{"formula": "boron nitride", "sg": "Fmm2, no. 42", "case": "2D slab, 3 layers", "xc": "rev-vdW-DF2", "remark": "without LO-TO splitting", "highest-frequency Γ mode without LO–TO splitting [cm⁻¹]": 1351}
{"formula": "barium titanium oxide", "sg": "Pmm2, no. 25", "case": "Nb atom occupying a Ti lattice site, under -1% of biaxial strain in the (100) plane, 25% Nb", "xc": "DFT-PBEsol", "remark": "doubtful", "net magnetic moment of the simulation cell (spin only) [Bohr magnetons]": 0.243, "maximum site-projected spin moment [Bohr magnetons]": 0.042}
{"formula": "Sn3Ca4Sr4Ge", "sg": "Pm, no. 6", "xc": "RPBE+D3", "electron effective mass m* [m_e]": 0.21}
{"formula": "demicheleite-(I) (bismuth thioiodide)", "case": "Pb atom occupying a Bi lattice site, 1 in 8", "xc": "rev-vdW-DF2", "calculated largest eigenvalue gap in the neighborhood of the Fermi level [eV]": 1.590, "calculated E_LUMO − E_HOMO [eV]": 0.000, "expt.": "undoped BiSI (Pnma): optical gap 1.64 eV (optical absorption)"}
{"formula": "NbCu3Se2S2", "sg": "Cmm2, no. 35", "xc": "DFT-PBE", "ε(0)": 7.2}
{"formula": "Si2N2O", "sg": "Cmc21", "case": "(110) surface, 14.2 Å film", "xc": "PBE+D2", "calculated smallest direct gap [eV]": 3.856}
{"formula": "ScGa2AlN4", "sg": "P-42m", "case": "neutral Al vacancy, 32-atom cell", "xc": "DFT-PBE", "calculated largest eigenvalue gap in the neighborhood of the Fermi level [eV]": 1.726, "calculated E_LUMO − E_HOMO [eV]": 0.364}
{"formula": "TiSiO4", "sg": "Pmn21", "case": "(010) surface, 9.0 Å film", "xc": "optB86b-vdW", "E_vac − E_CBM [eV]": 4.93}
{"formula": "BaSrTiMnO6", "sg": "Pmmm", "xc": "DFT-PBEsol", "theoretical density [g/cm^3]": 5.990, "mean NN distance [Å]": 2.087, "a-axis length [Å]": 3.907, "cell length b [Å]": 5.476, "unit-cell parameter c [Å]": 5.491, "mean separation ⟨d⟩ between strontium and its 12 closest neighbors [Å]": 2.732}
{"formula": "SnGe4STe4", "sg": "R3m, no. 160", "case": "(11-20)-oriented surface, 8.4 Å film", "xc": "hybrid DFT (HSE06)", "ionisation energy [eV]": 4.93}
{"formula": "Zn3MgCd2O6", "sg": "P1, no. 1", "xc": "DFT (r2SCAN)", "electron effective mass m* [m_e]": 0.19}
{"formula": "TiO2", "sg": "Pnma", "case": "(010) surface, 7.5 Å film", "xc": "DFT-PBE", "mean NN distance [Å]": 1.823, "slab thickness between the outermost nuclei [Å]": 6.068, "minimum interatomic distance [Å]": 1.817}
{"formula": "TiWAl6", "sg": "Cmmm", "case": "neutral Ti vacancy, 32-atom cell, from the pure elements", "xc": "PET-MAD-S 1.6 (machine-learned potential)", "formation enthalpy [eV]": 2.40}
{"formula": "LiCoPO4", "sg": "I-4", "case": "(100) surface, 11.9 Å film", "xc": "WC", "remark": "doubtful: it includes the strain energy of another functional's geometry", "γ_surf [J m-2]": 0.78}
{"formula": "Pb2Sn2S3Se3", "sg": "C2/m", "case": "sheet, 1 layer", "xc": "PBE+D3(BJ)", "mean NN distance [Å]": 2.687, "thickness d from the bottommost to the topmost atom [Å]": 6.632, "a-axis length [Å]": 3.979, "cell length b [Å]": 6.987}
{"formula": "Pb2Mo", "sg": "P6422, no. 181", "case": "(0001)-oriented surface, 7.6 Å film", "xc": "EAM (force field)", "γ_surf [J m-2]": -0.08}
{"formula": "Ge3H", "case": "2D slab, with Br for the outermost H", "xc": "DFT-PBEsol", "ionisation energy [eV]": 5.40}
{"formula": "NiPt2Co4", "sg": "C2/m, no. 12", "case": "(100)-oriented surface, 12.7 Å film", "xc": "optB88-vdW", "remark": "doubtful: it includes the strain energy of another functional's geometry", "γ_surf [J m-2]": 2.39}
{"formula": "niobium digermanide", "sg": "P6222, no. 180", "case": "(0001)-oriented surface, 4.5 Å film", "xc": "DFT-PBE", "electron work function [eV]": 4.27}
{"formula": "Sn2SiGeSe4S4", "case": "2D slab", "xc": "DFT-PBE", "ionisation energy [eV]": 6.11}
{"formula": "CdP2SnS6", "sg": "R-3, no. 148", "case": "2D slab, 1 layer", "xc": "PET-OMAD-S (machine-learned potential)", "remark": "doubtful: it includes the strain energy of another functional's geometry", "cleaving energy [J m-2]": 0.03}
{"formula": "MgVCrO4", "sg": "Imma", "case": "neutral Cr-on-V antisite, 28-atom cell", "xc": "DFT-PBEsol", "mean radial displacement of the defect's first coordination shell (positive outward) [Å]": -0.020, "maximum atomic displacement in the host lattice [Å]": 0.034}
{"formula": "wurtzite zinc(II) sulfide", "case": "(11-20)-oriented surface, 7.6 Å film", "xc": "PBEsol+D3(BJ)", "ionisation energy [eV]": 6.21, "expt.": "ZnS (phase not stated): ionisation energy 7.6 eV"}
{"formula": "Zn2SnGeO6", "sg": "R3", "case": "Li substituting for Zn (3-fold site), 12.5% Li", "xc": "DFT-PBE", "calculated largest eigenvalue gap in the neighborhood of the Fermi level [eV]": 2.171, "calculated E_LUMO − E_HOMO [eV]": 0.000}
{"formula": "ZnCdS2", "sg": "R3m, no. 160", "case": "(11-20)-oriented surface, 4.0 Å film", "xc": "HSE06@PBE", "ionisation energy [eV]": 6.86}
{"formula": "α-BiLi", "xc": "DFT-PBE", "B0 [GPa]": 36}
{"formula": "Sn2GeSiO8", "sg": "I-4, no. 82", "case": "neutral Ge-on-Sn antisite (4-fold site), 24-atom cell, from the pure elements", "xc": "PET-OMat-S (machine-learned potential)", "formation enthalpy [eV]": 1.13}
{"formula": "G-phase Al12Mn", "case": "(001)-oriented surface, 3.7 Å film", "xc": "DFT-PBEsol", "average DOS within approximately ±0.2 eV of the Fermi level [states/eV per atom]": 0.546, "spin polarisation in the vicinity of the Fermi level [%]": -33.63, "maximum site-projected spin moment [Bohr magnetons]": 2.526}
{"formula": "Zr4MnAl7", "sg": "Amm2", "xc": "DFT (LDA)", "average DOS within approximately ±0.4 eV of the Fermi level [states/eV per atom]": 0.736, "spin polarisation in the vicinity of the Fermi level [%]": -0.01, "maximum site-projected spin moment [Bohr magnetons]": 2.115}
{"formula": "bismuth(V) fluoride", "sg": "I4/m, no. 87", "xc": "HSE06@PBE", "remark": "doubtful", "calculated largest eigenvalue gap in the neighborhood of the Fermi level [eV]": 3.981}
{"formula": "HfTiSi4", "sg": "F222", "case": "neutral Ti vacancy, 36-atom cell, from the pure elements", "xc": "DFT-PBEsol", "formation enthalpy [eV]": 4.36}
{"formula": "lutecium", "sg": "P63/mmc, no. 194", "case": "(10-10)-oriented surface, 18.2 Å film", "xc": "DFT-PBE", "mean NN distance [Å]": 3.370, "slab thickness between the outermost nuclei [Å]": 16.04, "minimum interatomic distance [Å]": 3.308}